DFT results

| Formula | Case | Functional | Share of the mode's kinetic energy (on an O 1.67 Å from the defect's Si) |
|---|---|---|---|
| bixbyite In<sub>2</sub>O<sub>3</sub> | silicon–germanium defect pair (Si<sub>In</sub>–Ge<sub>In</sub>), charge +2, C1 symmetry, local vibrational mode: the 4th highest of 5 found about its light atoms, mainly a stretch of O-Si | r²SCAN | 0.02 |